First-principles data

At the DFT-r2SCAN level, a neutral Al monovacancy (V<sub>Al</sub>) in rhombohedral Mn<sub>5</sub>Al<sub>8</sub> (Wyckoff position 3a at (0, 0, 0.54), Al-rich limit) shows an E<sub>f</sub> of 0.89 eV.

According to DFT-HSE06, Te on a lattice site paired with Sn on a lattice site (Te<sub>Si</sub>–Sn<sub>Si</sub>) in diamond cubic silicon (Fd-3m, cubic) has a binding energy of the complex (isolated defects minus complex) for Fermi level at the valence band maximum of 0.18 eV, a binding energy of the complex (isolated defects minus complex) for Fermi level in the middle of the gap of 0.18 eV, a binding energy of the complex (isolated defects minus complex) for Fermi level at the conduction band minimum of 0.13 eV and a binding energy of the complex (isolated defects minus complex) for neutral pair from neutral constituents of 0.13 eV.

According to DFT-HSE06, Ga on Al's site next to Ge on Al's site in wurtzite AlN (P63mc) has a binding energy of the complex (isolated defects minus complex) for (Ga<sub>Al</sub>–Ge<sub>Al</sub>)<sup>•</sup> formed from Ga<sub>Al</sub><sup>×</sup> + Ge<sub>Al</sub><sup>•</sup> of 0.02 eV and a binding energy of the complex (isolated defects minus complex) for (Ga<sub>Al</sub>–Ge<sub>Al</sub>)′ formed from Ga<sub>Al</sub><sup>×</sup> + Ge<sub>Al</sub>′ of 0.02 eV.

According to DFT-r2SCAN, substitutional Sr on the Hf site paired with substitutional N on the O site (Sr<sub>Hf</sub>–N<sub>O</sub>) in monoclinic hafnium oxide has an E(+3/+2) - E<sub>VBM</sub> of 0.37 eV and an E(-1/-3) - E<sub>VBM</sub> of 1.85 eV.

At the r2SCAN with HSE06 band edges level, S on F's site in YOF (P21/c) (remark: further charges may be stable) shows a full width at half maximum of the emission band at 300 K for electron capture at charge 0 of 0.71 eV.

According to DFT-r2SCAN, a (101)-oriented surface of melilite-type Na<sub>2</sub>ZnV<sub>2</sub>O<sub>7</sub> (outermost layer O (out of 3 O), subsurface Na, 2 O (out of 3 O) and V, from the bulk band edges) has an EA of 3.65 eV.

According to r2SCAN+U, a (10-11)-oriented surface of SrCoRuO<sub>6</sub> (P312, trigonal) (outermost layer a half-occupied layer of O, subsurface 2 O and Ru) has a work function φ of 6.46 eV.

According to DFT-r2SCAN, Bi2TeO6 (Cmce) has a ΔE<sub>f</sub> of -1.25 eV atom⁻¹.

According to DFT-r2SCAN, a (100)-oriented surface of CsCl-type VRu (outermost layer V, subsurface Ru) has a work function φ of 3.58 eV.

At the DFT-HSE06 level, a (001)-oriented surface of Zn<sub>2</sub>Ge<sub>2</sub>AsP<sub>3</sub> (C2, monoclinic) (outermost layer a half-occupied layer of As, subsurface Zn, from the bulk band edges) shows an ionization potential of 4.93 eV.

According to r2SCAN with HSE06 band edges, substitutional F on the Te site (F<sub>Te</sub>) in Cu<sub>2</sub>CdSiTeSe<sub>3</sub> (Cm, monoclinic) (Δμ at the growth limit of lowest defect ΔH<sub>f</sub>) has an E<sub>form</sub> at the VBM (q = +1) of 0.70 eV, an E<sub>form</sub> at the VBM (q = 0) of 2.06 eV and an E<sub>form</sub> at the VBM (q = -1) of 3.44 eV.

According to DFT-HSE06, substitutional In on the Cd site (In<sub>Cd</sub>) in CdZn<sub>4</sub>Se<sub>5</sub> (R3m, rhombohedral) has an E(+1/0) - E<sub>VBM</sub> of 1.89 eV and a donor ionization energy (+1/0) of 0.02 eV.

According to DFT-HSE06, H in an interstitial position paired with an O monovacancy (H<sub>i</sub>–V<sub>O</sub>) in cubic yttrium oxide (Ia-3, cubic) (remark: the atom fills the vacancy) has a binding energy of the complex (isolated defects minus complex) for (V<sub>O</sub>–H<sub>i</sub>)<sup>•</sup> formed from V<sub>O</sub><sup>••</sup> + H<sub>i</sub>′ of 2.59 eV.

At the DFT-HSE06 level, B vacancy in La3BO3N2 (Pnma) shows an E(+3/+2) - E<sub>VBM</sub> of 0.88 eV, an E<sub>CBM</sub> - E(+3/+2) of 1.27 eV, an E(+2/+1) - E<sub>VBM</sub> of 1.26 eV, an E<sub>CBM</sub> - E(+2/+1) of 0.89 eV, an E(+1/0) - E<sub>VBM</sub> of 1.52 eV and a donor ionization energy (+1/0) of 0.63 eV.

At the DFT-HSE06 level, substitutional La on the Ba site (La<sub>Ba</sub>) in BaCu<sub>2</sub>GeSe<sub>4</sub> (P3<sub>1</sub>21, trigonal) shows an E(+1/0) - E<sub>VBM</sub> of 1.66 eV and a donor ionization energy (+1/0) of 0.01 eV.

According to r2SCAN with HSE06 band edges, the Ti self-interstitial (Ti<sub>i</sub>) in Ruddlesden–Popper Sr<sub>3</sub>Ti<sub>2</sub>O<sub>7</sub> (I4/mmm, tetragonal) (remark: further charges may be stable) has an E(+4/+3) - E<sub>VBM</sub> of 3.42 eV, an E<sub>CBM</sub> - E(+4/+3) of 0.02 eV, an E(+3/+2) - E<sub>VBM</sub> of 3.43 eV, an E<sub>CBM</sub> - E(+3/+2) of 0.01 eV, an E(+2/+1) - E<sub>VBM</sub> of 3.43 eV and an E<sub>CBM</sub> - E(+2/+1) of 0.00 eV.

According to DFT-HSE06, a (103)-oriented surface of CuGaAl<sub>4</sub>Se<sub>8</sub> (P-42m, tetragonal) (outermost layer 2 Se, subsurface 2 Al, from the bulk band edges) has an EA of 4.17 eV.

At the r2SCAN with HSE06 band edges level, As on N's site in Ga27As26N (P1) (in the growth that favours it most) (remark: Its formation energy is below zero at every Fermi level, so either the crystal takes up this defect in bulk, or a competing phase that would limit it isn't listed) shows an E<sub>form</sub> (E<sub>F</sub> at midgap) of -1.28 eV.

According to DFT-r2SCAN, a random alloy of ScInN (75.4% Sc) (Fm-3m, cubic) has a ΔE<sub>f</sub> of -1.60 eV atom⁻¹.

According to DFT-r2SCAN, a dilute Mn solute in hexagonal zirconium monophosphide (remark: it replaces Zr) has a ΔH<sub>soln</sub> (at solute saturation) of 0.47 eV, a solute relaxation volume of -1.9 Å³ per solute atom and a solute magnetic moment of 4.1 Bohr magnetons.

According to DFT-r2SCAN, substitutional N on the O site paired with substitutional Cl on the O site (N<sub>O</sub>–Cl<sub>O</sub>) in cuprite (cuprous oxide) (remark: Cl_O–N_O(-1) has rearranged away from the named sites; Cl_O–N_O can rearrange into a lower defect) has an acceptor ionization energy (0/-1) of 0.59 eV.

According to DFT-r2SCAN, a (100)-oriented surface of LaMnSbO (P4/nmm, tetragonal) (outermost layer LaMnSbO, subsurface LaMnSbO, from the bulk band edges) has an EA of 2.85 eV.

At the DFT-r2SCAN level, the ErCu4Al8 (110) surface (I4/mmm) (outermost layer half a layer of ErCu2, subsurface 2 Al) shows an outward relaxation of surface Cu atoms relative to the slab center of -0.31 Å and an outward relaxation of surface Er atoms relative to the slab center of -0.22 Å.

At the r2SCAN with HSE06 band edges level, substitutional Ga on the Ge site (Ga<sub>Ge</sub>) in GeAs<sub>2</sub>O<sub>4</sub> (P2<sub>1</sub>/c, monoclinic) shows a full width at half maximum of the emission band at 300 K for electron capture at charge 0 of 0.69 eV.

At the DFT-r2SCAN level, a Zn monovacancy paired with substitutional Sn on the In site (V<sub>Zn</sub>–Sn<sub>In</sub>) in InGaZnO<sub>4</sub> (IGZO) (P2/m, monoclinic) (ordered alloy) (remark: the host may rearrange around Sn_In–v_Zn(+1); Sn_In–v_Zn can rearrange into a lower defect) shows a metastable E(+1/0) - E<sub>VBM</sub> of -0.14 eV.

According to r2SCAN with HSE06 band edges, substitutional O on the N site (O<sub>N</sub>) in RbC<sub>4</sub>N<sub>5</sub> (P2<sub>1</sub>/c, monoclinic) (4e (0.43, 0.22, 0.77)) has a number of unpaired electrons in the +1 charge state of 0.00, a number of unpaired electrons in the 0 charge state of 1 and a number of unpaired electrons in the -1 charge state of 0.00.

At the r2SCAN+rVV10 level, BaCu2SnSe4 (Ama2) shows a theoretical band gap E<sub>g</sub> of 0.78 eV. Experiment gives BaCu2SnSe4 (Ama2) a band gap of 1.8 eV.

According to DD-RSH-CAM, C on O's site in Li2O2 (P-62m) (site 4h at 1/3 2/3 0.19) (remark: further charges may be stable) has an E(0/-2) - E<sub>VBM</sub> of 4.96 eV and an E<sub>CBM</sub> - E(0/-2) of 2.34 eV.

At the r2SCAN with HSE06 band edges level, substitutional Sb on the Te site (Sb<sub>Te</sub>) in Sr<sub>2</sub>MgTeO<sub>6</sub> (C2/m, monoclinic) (remark: further charges may be stable) shows an acceptor ionization energy (0/-1) of 1.15 eV and an E<sub>CBM</sub> - E(0/-1) of 3.44 eV.

At the DFT-r2SCAN level, a (100)-oriented surface of Pr<sub>2</sub>Pd<sub>2</sub>In (P4/mbm, tetragonal) (outermost layer a half-occupied layer of In, subsurface Pd) shows a γ<sub>surf</sub> of 1.15 J m⁻².

At the DFT-r2SCAN level, a (100)-oriented surface of CuTi<sub>2</sub>O<sub>2</sub>(PO<sub>4</sub>)<sub>2</sub> (P2<sub>1</sub>/c, monoclinic) (outermost layer a half-occupied layer of Cu, subsurface O, from the bulk band edges) shows an EA of 5.82 eV.

According to r2SCAN+rVV10, a (111)-oriented surface of C<sub>12</sub>H<sub>16</sub>AgBF<sub>4</sub>N<sub>4</sub>O<sub>2</sub> (P-4, tetragonal) (outermost layer N (out of CN), subsurface 2 H (out of CH<sub>2</sub>N), a half-occupied layer of C, HF, H, C<sub>3</sub>H<sub>3</sub>, a half-occupied layer of H and CH, from the bulk band edges) has an EA of 1.75 eV.